Calculated properties

r²SCANh gives Sr20Au7AlO32 (I-42m) a calculated band gap of 2.78 eV. r2SCAN meta-GGA predicts that Er₅Ge₃C (P6₃/mcm) (remark: 4f levels left out) has a calculated band gap of 0.00 eV. HSE06 hybrid DFT gives Ca₃InP₃ (Pnma) a calculated band gap of 1.65 eV. r2SCAN meta-GGA predicts that inverse spinel Mg₂TiO₄ (Imma) has a calculated band gap of 3.13 eV. HSE06 hybrid DFT gives Ti₂GeO₆ (P4₂/mnm) a calculated band gap of 2.98 eV. HSE06 hybrid DFT gives DyZnPO (R3̄m) (remark: 4f levels left out) a calculated band gap of 1.96 eV. HSE06 hybrid DFT gives scheelite-type NaReO₄ a calculated band gap of 5.05 eV. HSE06 hybrid DFT gives BaCaTi₂O₆ (Amm2) a calculated band gap of 3.62 eV.